Computed values

Formula	Space group	System	Theory	Result
C2 Nb1 Zr1	R-3m, no. 166	uniaxially strained by +1.5% along [0001]	PET-MAD-S 1.6 (machine-learned potential)	ΔE vs. the undeformed cell 3.012 meV/atom; uniaxial stress σ (positive in tension) 5.449 GPa
TaSn2S4Se2	P3m1	-	PBEsol	theoretical E_gap 0.00 eV
Co1 Cu4 Ir1 Mo1 W1	Amm2, no. 38	-	r2SCAN	cell length a 4.266 Å; lattice constant b 5.212 Å; length of lattice vector c 9.299 Å; calculated density 12.61 g cm⁻³; ⟨dNN⟩ 2.486 Å; minimum first-shell distance around Mo 2.477 Å
Nb1 S3 Se1 W1	P3m1, no. 156	+2% [11-20] uniaxial strain, lateral dimensions fixed	PBE	mean density of states in a window of roughly ±0.2 eV centred on EF 0.449 states/eV per atom
Co1 Mo2	Fm-3m, no. 225	-	PBEsol	enthalpy of formation 0.65 eV/atom
Cd1 Hg1 S3 Zn1	P3m1, no. 156	+4.5% [1-100]/[11-20] shear strain	PBE	theoretical E_gap 0.50 eV
Co3NiSi8	Pm-3m	+1% uniaxial strain along [110]	PBEsol	theoretical E_gap 0.00 eV
Al1 Fe1 Pt1 Rh1	Pmmm, no. 47	uniaxially strained by +3% along [010]	PET-OMat-S (machine-learned potential)	mean atomic volume 14.1 Å^3/atom